Calculated properties

Within MS0, AlPtCa in #129 is found to have an electronic density of states near the Fermi level (within about 0.2 eV) of 0.493 states/eV per atom. The (10-10) face of Al₃Ga₂RuSc₃ in #189 (11.4 Å thick) was studied in HSE06, where its electronic density of states near the Fermi level (within about 0.2 eV) equals 0.471 states/eV per atom. Within HSE06, a (001)-oriented film of La₄GeSb (thickness t ≈ 9 Å (ordered-cell indices), As substitution at the outermost Sb sites) is found to have an electronic density of states near the Fermi level (within about 0.2 eV) of 1.207 states/eV per atom. Within r²SCAN+rVV10, the (10-10) surface of Hf3RhCo2Al3 in P-62m (5.9 Å film) (remark: doubtful) is found to have an electronic density of states near the Fermi level (within about 0.2 eV) of 0.896 states/eV per atom. The (1 1 0) face of Al₄Co₅Fe in #123 (4.0 Å thick) was studied in HSE06, where its electronic density of states near the Fermi level (within about 0.2 eV) equals 0.264 states/eV per atom, its spin polarisation in the vicinity of the Fermi level equals 12.99 % and its maximum spin magnetic moment on a single atom equals 3.281 Bohr magnetons. Within r²SCAN+rVV10, the (0 0 1) face of Cu₈Co in #139 (3.6 Å thick) (remark: doubtful) is found to have an electronic density of states near the Fermi level (within about 0.2 eV) of 0.396 states/eV per atom. Within HSE12s, In2Te in Cmcm is found to have an electronic density of states near the Fermi level (within about 0.2 eV) of 0.308 states/eV per atom. Within r²SCAN+SOC, BaCuBi in P-6m2 is found to have an electronic density of states near the Fermi level (within about 0.2 eV) of 0.256 states/eV per atom and an average Fermi velocity of 2.248 10⁵ m/s. The (11-20) face of ordered Mg₂PdGa₀.₅Al₀.₅ in #187 (8.8 Å thick) was studied in HSE06 (remark: doubtful), where its electronic density of states near the Fermi level (within about 0.2 eV) equals 0.471 states/eV per atom. The (10-11) surface of RuCo6 in R-3 (12.4 Å film) was studied in PBEsol, where its electronic density of states near the Fermi level (within about 0.2 eV) equals 1.530 states/eV per atom, its spin polarisation in the vicinity of the Fermi level equals -28.39 % and its maximum spin magnetic moment on a single atom equals 1.907 Bohr magnetons. A (110)-oriented film of CV₂ (thickness ~7 Å, Ti replacing the outermost V atoms) was studied in HSE06, where its electronic density of states near the Fermi level (within about 0.2 eV) equals 0.532 states/eV per atom. Within HSE06, the (0 1 0) face of ordered SnSi₁.₅Ge₀.₅C₂ in #44 (5.1 Å thick) is found to have an electronic density of states near the Fermi level (within about 0.2 eV) of 0.334 states/eV per atom. Within r²SCAN, the (100) surface of Ba2Sr4Bi3O2 in I4/mmm (7.6 Å film) is found to have an electronic density of states near the Fermi level (within about 0.2 eV) of 0.613 states/eV per atom. Within mBEEF, the (1 1 0) face of MoZr₂Mg in #123 (4.8 Å thick) is found to have an electronic density of states near the Fermi level (within about 0.2 eV) of 0.959 states/eV per atom. The (0001) face of elemental iron (Fe) in #166 (7.7 Å thick) was studied in r²SCAN+SOC, where its electronic density of states near the Fermi level (within about 0.2 eV) equals 1.232 states/eV per atom, its maximum spin magnetic moment on a single atom equals 2.748 Bohr magnetons and its largest single-atom μ_orb (magnitude) equals 0.049 Bohr magnetons. The (10-10) surface of TaMo5 in P-3m1 (7.7 Å film) was studied in r²SCAN+D3(BJ)-ATM+SOC, where its electronic density of states near the Fermi level (within about 0.2 eV) equals 0.807 states/eV per atom.